r²SCAN gives Ca2Ga2SiO6(OH)2 [I-42m] (remark: signs depend on the cell's orientation) a second-harmonic coefficient (d14) of -0.80 pm/V.
r²SCAN predicts that monoclinic K$_{2}$NdP$_{5}$O$_{15}$ [Cc, monoclinic] (remark: signs depend on the cell's orientation) has a second-harmonic coefficient (d31) of 0.15 pm/V, a second-harmonic coefficient (d12) of 0.07 pm/V, a second-harmonic coefficient (d11) of 0.07 pm/V, a second-harmonic coefficient (d13) of -0.03 pm/V, a second-harmonic coefficient (d33) of -0.02 pm/V and a second-harmonic coefficient (d32) of -0.02 pm/V.